We ran DFT-PBEsol on AcAgOSe (P4/nmm, tetragonal) and found that its incompressibility is 73 GPa.